Computed values

Task: estimate the r2SCAN+rVV10 result for the etch step (*Ge)SiI3 + I(g) → *Ge• + SiI4(g) (I• breaking the last Si-Ge back bond, from the Si side) on Ge(111), with one H on each top Ge atom (1.25 nm² cell) (remark: not checked against measurements; without the halogen atom's spin-orbit coupling).
Answer: E_ads before reaction (negative = bound) -0.42 eV and energy of the separated products relative to the separated reactants, at the most favourable site found -0.35 eV

Q: What does r2SCAN+rVV10 give for polar orthorhombic (Pca21) ZrO2 with Y on 6.25% of the cation sites and Mo on 3.12% of the cation sites (stress-free, one quasi-random Zr29Y2MoO64 cell) (remark: not checked against measurements)?
A: The K_VRH is 195 GPa and the polycrystalline shear modulus in the Hill approximation is 103 GPa.

Q: What does r²SCAN give for a Zn atom (bonded to 4 O; 2.22 Å from the defect) at interstitial H (charge -1; as a hydroxyl; nearest metals Zn at 2.2 Å, Zn at 2.5 Å, Ga at 2.7 Å, Ga at 2.8 Å and Ga at 3.0 Å) in amorphous Ga-Zn-O with Ga:Zn = 1:1 (remark: such values missed their lab check; a learned potential made the glass; metals trap two of the electrons)?
A: The QCC C_Q for Zn-67 is 25.7 MHz and the electric field gradient asymmetry parameter is 0.06.

Task: estimate the r2SCAN+rVV10 result for the band of the C-H stretch of CH3 bonded to N (one mode per cell) at the reacting site after the step O-H* + Hf(NMe2)4 → O-Hf(NMe2)3* + HNMe2 on OH-terminated 4H-SiC(0001) (one OH per surface Si atom) (1.0 nm² supercell) (remark: not checked against measurements; an idealized termination; the product may have lower forms).
Answer: out-of-plane IR intensity per cell 1.2 km/mol

Task: estimate the ωB97M-V/SMD//B3LYP-D4 with 12 explicit outer waters result for [Ge(C9H6NO)(OH)4]− in water (octahedral, singlet, ligand bound by 1 phenolic O and 1 ring N; ligand, in any protonation state: 8-hydroxyquinolinate).
Answer: net intrinsic atomic orbital charge of the outer-sphere water molecules -0.36 e

Q: What does harmonic transition-state theory on r2SCAN+rVV10//rev-vdW-DF2 give for SiH2I2* → SiH2I* + I* on Mo(111) (remark: the same calculation in rev-vdW-DF2 missed its lab check on barriers; it probably has a faster way to split; the saddle is mainly another motion than the bond's breaking; a reactant or product has no intact minimum; further bonds break past the saddle)?
A: The log10 of the forward rate coefficient in s⁻¹ at 200 °C is 12.6, the log10 of the forward rate coefficient in s⁻¹ at 300 °C is 12.6 and the log10 of the forward rate coefficient in s⁻¹ at 400 °C is 12.6.

Q: What does rev-vdW-DF2//r2SCAN+rVV10 give for initially bare rutile TiO2(110), after replacing 5.2 O per nm² by 2 Br each (1.15 nm² cell) (remark: a rebuilt layer, which a real surface needn't reach; sensitive to the slab's thickness)?
A: The ΔV_vac relative to the unmodified surface, referenced to the bulk-like potential in the slab interior is 0.77 eV.

Task: estimate the r2SCAN+rVV10 result for the band of the twist of SiH2 bonded to Cl and Ge (one mode per cell) at the reacting site after the step SiH2Cl2(g) → SiH2Cl* + Cl* (at two bonded surface atoms (bare Ge and bare Ge)) on otherwise H-covered Si(110) (1.3 nm² cell) (remark: not checked against measurements; the product may have lower forms).
Answer: out-of-plane IR intensity per cell 0.5 km/mol

Task: estimate the ωB97M-V/SMD//B3LYP-D4 with no outer waters result for [Ge(C2H3O2)2(OH)3]− in water (trigonal bipyramidal, singlet, ligand bound by 2 carboxyl O; ligand, in any protonation state: acetate).
Answer: HOMO level -10.193 eV, energy of the lowest unoccupied molecular orbital (which may be diffuse) 0.767 eV, ΔE_solv (continuum model) -273.4 kJ mol⁻¹ and dipole moment in the center-of-mass frame 7.09 D

Q: What does binary-encounter-Bethe (BEB) theory on G0W0 levels//ωB97X-D3(BJ) give for gaseous SiF (name: fluorosilylidyne radical) (remark: not checked against measurements)?
A: The total EI cross section (8 eV) is 0.0854 Å², the total EI cross section (10 eV) is 0.452 Å², the total EI cross section (12 eV) is 0.765 Å², the total EI cross section (15 eV) is 1.32 Å², the total EI cross section (20 eV) is 2.27 Å² and the total EI cross section (30 eV) is 3.57 Å².

Task: estimate the r2SCAN+rVV10 with HSE06 band edges result for the Ru_Ge defect in Ge4 S1 Se3 (P-1, #2) (ordered alloy, site 2i, nearest neighbors S ×1 and Se ×2, mean distance 2.53 Å, μ set to pure-element values) (remark: not checked against measurements).
Answer: defect formation energy with E_F halfway between the VBM and CBM 0.61 eV and thermodynamically stable charge state at E_F = E_VBM + E_g/2 0.00 e

Task: estimate the PBEsol + Kubo-Greenwood result for randomly distributed substitutional Ta on Sc sites in scandium trialuminide (Pm-3m, #221) (concentration 23% on the scandium sublattice, 5.8 per 100 sites overall, frozen ions, orientationally averaged).
Answer: ρ_res 24.8 uOhm cm and residual resistivity per unit defect concentration 4.3 μΩ cm per % of sites